r²SCAN-D4//ωB97X-D3(BJ) gives the gas-phase ion-pair formation e⁻ + BH2(vinyl) → BH2⁺ + C2H3⁻ + e⁻ (remark: not checked against measurements) a thermochemical threshold energy at 0 K of 12.78 eV.
r²SCAN-D4//PBE0-D3(BJ) predicts that the gas-phase reaction Ru(acac)3 + H2 → RuH(acac)2 + Hacac (acac: acetylacetonato) (remark: not checked against measurements; the saddle lies below the separated products; oxidative addition wasn't searched) has an activation enthalpy at 298 K (one step, from separated reactants) of 101.5 kJ/mol.
optB88-vdW//rev-vdW-DF2 gives HN(CH3)2 adsorbed on Co/Si-terminated CoSi(100) (remark: the same calculation in rev-vdW-DF2 missed its lab check) an adsorption energy (negative if bound) of -1.51 eV and a formation energy (against CH4(g), NH3(g) and H2(g)) of 0.37 eV.
HISS gives interstitial H in a non-crystalline In-Ga-Zn mixed oxide (In:Ga:Zn = 4:2:3 by moles of metal) (averaged over sites) (remark: a learned potential made the glass; not checked against measurements; some of its traps are shallow in r2SCAN, and may ionise in a larger cell) an energy as a hydroxyl beside two trapped electrons less that as a hydride (charge -1) of -0.31 eV.
DFT-HSE06 gives interstitial Pt in Si2ON2 in Cmc21 (remark: a lower state may be missing; a charge may not be stable; a further charge may be stable; the carriers may be the host's own; this method missed its lab check) a lowest stable charge of -4 e.
transition-state theory on PBE0-D3(BJ) predicts that the gas-phase reaction Ir(allyl)(CO)2 + NH3 → Ir(NH2)(CO)2 + propene (remark: not checked against measurements; the saddle lies below the separated products; the barrier from the reactants' complex may be much higher) has a log10 of the rate per molecule in s⁻¹ under 100 Pa of the co-reactant (200 °C) of -3.2, a log10 of the rate per molecule in s⁻¹ under 100 Pa of the co-reactant (300 °C) of -2.3 and a log10 of the rate per molecule in s⁻¹ under 100 Pa of the co-reactant (400 °C) of -1.5.
r²SCAN-D4//PBE0-D3(BJ) gives the gas-phase reaction SiMe3(NEt2) + H2O → SiMe2(NEt2)(OH) + CH4 (remark: not checked against measurements; the barrier from the reactants' complex may be much higher) an activation enthalpy at 298 K (one step, from separated reactants) of 167.6 kJ/mol.
r²SCAN+rVV10 gives a free-standing (001) film of 6 cation layers cut from polar orthorhombic (Pca21) HfO2 (polar axis c, with 3 H2O taken up on each face per 26 Å² cell, faces named by its polarization as cut) (remark: not checked against measurements; the film left that phase as it relaxed, and what it became depends on the search) a spacing between cation layers 1 and 2 (counted from the polarization's positive face) of 2.296 Å, a spacing between cation layers 2 and 3 (counted from the polarization's positive face) of 2.818 Å, a spacing between cation layers 3 and 4 (counted from the polarization's positive face) of 2.296 Å, a spacing between cation layers 4 and 5 (counted from the polarization's positive face) of 2.822 Å and a spacing between cation layers 5 and 6 (counted from the polarization's positive face) of 2.307 Å.
rev-vdW-DF2//r²SCAN+rVV10 predicts that the reaction [C4H7O]* + Mo(PhEt)2 → [C4H7O]Mo(PhEt)* + PhEt (Mo(PhEt)2 = bis(ethylbenzene)molybdenum) at a full inhibitor layer of butanal (bound by butanal → C4H7O* + ½ H2; 5.6 per nm²) on bare (100) face of TiN (supercell area of 1.78 nm²) (remark: not checked against measurements; its electronic state is in doubt) has a reaction energy (from the separated reactants to the adsorbed products) of 2.58 eV.
PBEsol ΔSCF on r²SCAN+rVV10 geometries predicts that a Ga atom (in C4H10Ga; bonded to 2 C, and to O of the surface) of reacted GaEt3 (split into C4H10Ga (on O) and C2H5 (on Si)) on dehydrated amorphous SiO₂ surface exposing strained silicon atoms and bearing 1.4 free OH groups per square nanometer (adsorption density 0.69 nm⁻²) (remark: not checked against measurements; one small patch, and a learned potential made the glass; the surface is metastable, as it has a lower form; other products may be lower) has a core-level Ga 2p3/2 binding-energy shift (relative to Ga bonded to 3 C in gaseous GaEt3) of 0.45 eV.
optB88-vdW//rev-vdW-DF2 predicts that Al(N(CH₃)₂)/Al₃Sc(111) (Al/Sc-terminated) (remark: the same calculation in rev-vdW-DF2 missed its lab check) has a formation energy (against Al(s), CH4(g), NH3(g) and H2(g)) of 0.99 eV.
ωB97M-V/SMD//B3LYP-D4 predicts that the first transition state in the aqueous cleavage of the In-O bond of InF2(H2O)-OIn(OH)2(H2O) (a cluster model of In2O3) by HCl (3 further explicit waters, etchant at 1 mol/L, its parts already together, a path on which the metal first binds the new group; at this point: In-Cl forms) has a In-O Wiberg bond order (bond to the leaving group) of 0.42, an intrinsic atomic orbital charge on the central In of 1.63 e, an intrinsic atomic orbital charge on the leaving O of -0.90 e and a In-Cl Wiberg bond order (forming bond) of 0.18.
DD-PBE0 on HSE06 geometries predicts that the Sn–O complex (Sn_Ga–Oᵢ) in InGaZnO₄ (indium gallium zinc oxide) in P2/m (Ga and Zn ordered in rows, charge 0, spin 1/2, about C1 symmetry, nucleus: In with 7 O at 2.17 to 2.38 Å, 2.38 Å from the atom with the most spin) (remark: this charge is never the stable one) has a quadrupole coupling eQVzz/h of ¹¹⁵In of 186 MHz and a net spin on the atom (in its Voronoi cell) of -0.004 electrons.
r²SCAN with HSE06 band edges predicts that interstitial Co in Ta3N5 in Cmcm (remark: a lower state may be missing; a charge may not be stable) has a highest stable charge of 4 e.
r²SCAN+rVV10 predicts that monoclinic ZrO₂ (P21/c) with compensating vacancies on 3.12% of the O sites and 12.5 cat.% La successively filling adjacent cation planes perpendicular to the b axis of the polar phase (fully relaxed Zr₂₈La₄O₆₂ supercell) has a mean static permittivity (at fixed strain) of 21.7, a lowest principal static permittivity (at fixed strain) of 18.9, a middle principal static permittivity (at fixed strain) of 22.3 and a highest principal static permittivity (at fixed strain) of 23.9.
a collision-limit estimate on ωB97M(2)//PBE0-D3(BJ) predicts that the gas-phase reaction Cu(OAc) → Cu + OAc (remark: not checked against measurements) has a log10 of an upper bound on the high-pressure rate constant in s⁻¹ (200 °C) of -21.7, a log10 of an upper bound on the high-pressure rate constant in s⁻¹ (300 °C) of -15.1 and a log10 of an upper bound on the high-pressure rate constant in s⁻¹ (400 °C) of -10.4.